HSE06 ΔSCF on r2SCAN+rVV10 geometries predicts that an S atom (in SH; bonded to H, and to In of the surface) of the adsorbed product of the step H2S → SH* + H* (H2S dissociates at a bond to H) on bare (110) face of InAs (coverage 0.64 per nm²) (remark: not checked against measurements; the product may have lower forms) has a shift in S 2p3/2 core ionisation energy relative to sulfur attached to 2 H in H$_{2}$S gas of -4.23 eV.
PBEsol ΔSCF on r2SCAN+rVV10 geometries gives an S atom (bonded to H and C, and to Zr of the surface; donating an H bond to O) of intact adsorbed BuSH on hydroxylated m-ZrO$_{2}$($\bar{1}$11) at a bridging OH coverage of 4.5 nm⁻² (coverage 0.75 per nm²) (remark: not checked against measurements; at best metastable, as a reacted form is lower; a bond of the surface opens) a core-level S 2p3/2 binding-energy shift (relative to S bonded to H and C in gaseous BuSH) of -1.49 eV.